First-principles data

| formula | symmetry | case | method | remark | result |
|---|---|---|---|---|---|
| MnFe2Co9 | P4/mmm, #123 | Ni substitutional on Fe (Ni_{Fe}), 12.5% Ni | GGA-PBEsol | doubtful | density of states within about 0.4 eV of the Fermi level 1.225 states/eV per atom; spin polarisation near the Fermi level -31.33 %; net spin moment of the cell 67.2 μB; largest spin moment on one atom 2.534 μB |
| A15 V3Ir | - | Pb substitutional on vanadium (Pb_{V}), 1 in 24 | HSE | - | density of states within about 0.4 eV of the Fermi level 0.444 states/eV per atom |
| Zr2WTiTe8 | P-1, #2 | Ta substitutional on Zr (Ta_{Zr}), 1 in 6 | optB88-vdW | - | density of states within about 0.4 eV of the Fermi level 0.528 states/eV per atom |
| CaGe2 | P-3m1, #164 | neutral Ge vacancy (V_{Ge}) (site 3 of 4), 36-atom cell | GGA-PBEsol | - | density of states within about 0.4 eV of the Fermi level 0.237 states/eV per atom |